First-principles data

amorphous In-Ga-Zn oxide (In:Ga:Zn = 3:1:2), In atom (bonded to 6 O; 3.76 Å from the defect) at an O vacancy holding two H (charge 0; as two H on metals; the missing O was bonded to 2 In, 1 Ga and 1 Zn; nearest metals In at 2.0 Å, In at 2.2 Å, Ga at 2.3 Å, Zn at 2.8 Å and Ga at 3.3 Å); DFT (r2SCAN) (remark: such values missed their lab check, which had only other elements; a learned potential made the glass; includes a lasting rearrangement of the glass); ¹¹⁵In NMR quadrupolar coupling parameter C_Q -301 MHz; electric field gradient asymmetry parameter 0.71
amorphous oxide of In and Zn in the atomic ratio 1:3, In atom (with a share of the trapped electrons; neighbours O at 2.14, 2.16, 2.17 and 2.22 Å; nearest metal In at 2.93 Å; 1.98 Å from the defect) at an O vacancy (charge 0; the missing O was bonded to 2 In and 1 Zn; nearest metals In at 2.0 Å, In at 2.1 Å, Zn at 2.6 Å, Zn at 2.8 Å and Zn at 3.4 Å); HSE06 on r²SCAN geometries (remark: such values missed their lab check, which had only other elements; a learned potential made the glass; it may ionize in a larger cell); ¹¹⁵In NMR quadrupolar coupling parameter C_Q 170 MHz; electric field gradient asymmetry parameter 0.70
amorphous oxide of In and Ga in the atomic ratio 2:1, In atom (bonded to 4 O at 2.03 to 2.13 Å), no defects, quench #7; r²SCAN with semicore states (remark: such values missed their lab check, which had only other elements; a learned potential made the glass); ¹¹⁵In NMR quadrupolar coupling parameter C_Q -181 MHz
In-Ga-Zn oxide (amorphous, 1:1:2 metal atomic ratio), In atom (bonded to 6 O at 2.14 to 2.58 Å), no defects, quench #7; LAK on r²SCAN geometries (remark: such values missed their lab check, which had only other elements; a learned potential made the glass); ¹¹⁵In NMR quadrupolar coupling parameter C_Q 230 MHz